According to rMS-RPBEl, V7Rh in I4/mmm (-2% (001) biaxial strain) has an energy relative to the unstrained cell of 12.21 meV/atom and a mean in-plane stress, positive in tension of -8.007 GPa.